HSE06 run on GaN, complex formed by a vacant Ga site and Sn substituting for Ga (Va_Ga–Sn_Ga), charge -1, spin 1/2, about C1 symmetry, nucleus: Ga with 4 N at 1.92 to 1.96 Å, 1.92 Å from the atom with the most spin, the lower in isotropic coupling's size of 2 such (remark: the isotropic part lacks core polarization) finished: Fermi contact term for ⁶⁹Ga = -103 MHz, ⁶⁹Ga anisotropic hyperfine parameter b (A∥ = a + 2b) = 1.14 MHz